{"compound": "ZrSiO₄", "space_group": "Cmmm, #65", "system": "fixed GeSiO₄ cell", "method": "r2SCAN", "computed lowest direct band-gap energy E_dir [eV]": 1.978}
{"compound": "zinc-blende AlAs", "space_group": "F-43m", "system": "+6.75% shear strain between [110] and [001]", "method": "HSE06@PBE", "computed lowest direct band-gap energy E_dir [eV]": 2.327, "experimental value": "unstrained AlAs (zincblende, F-43m): smallest direct gap 3.14 eV (300 K, transmission)"}